Crystal & Space group & System & Method & Remark & Defect formation enthalpy ΔH$_f$ [eV] \\
\hline
TaNbMoRh & F$\bar{4}$3m & neutral Mo-on-Ta antisite defect, 32-atom simulation cell, with respect to the elemental phases & OFR2 & doubtful: it includes the strain energy of another functional's geometry & 0.94 \\